Computed values

TiAl [P-6m2], (11-20) facet, film 4.3 angstroms in thickness by MEAM (force field) -> surface energy σ 1.8 J m-2
HfZr [P-6m2], (11-20) surface, 6.4 Å film by PBE -> surface energy σ 1.8 J m-2
B2 CoAl [Pm-3m], (110) surface, 8.0 Å film by PBE -> surface energy σ 2.2 J m-2
Hf2TiC3 [P-3m1], (10-10) facet, film 11.1 angstroms in thickness by PBEsol -> surface energy σ 4.2 J m-2